ωB97X-D3(BJ) run on the reactant complex of the gas-phase protolysis ZrCl4 + N2H4 → Zr(NH2NH)Cl3 + HCl, singlet finished: distance between the H and Cl atoms that become bonded in the reaction = 2.80 angstrom, Mayer bond order for the hydrogen–chlorine bond established in the course of the reaction = 0.00
ωB97X-D3(BJ) run on TS of the protolysis TaCl5(g) + HI(g) → TaCl4I(g) + HCl(g), singlet pathway finished: forming H–Cl bond length = 1.63 angstrom, BO_Mayer(H–Cl) of the forming bond = 0.36